Formula & Symmetry & Theory & Result & measured \\
\hline
monoclinic Mn$_4$Ni$_7$Cu$_2$Ge$_3$ & Cm & r²SCAN & V/N 12.0 Å³/atom & - \\
cubic KAtF$_6$ & Fm$\bar{3}$m & PBE0 & formation energy from the elements -2.10 eV per atom & - \\
scotlandite (lead sulfite) & - & r2SCANh & magnetic moment 0.00 μB per atom & - \\
trigonal diniobium carbide & P$\bar{3}$m1 & GGA-PBE & calculated electronic band gap 0.00 eV & NbC0.5 (alloy, orthorhombic): band gap = 0 eV (a metal, no gap) \\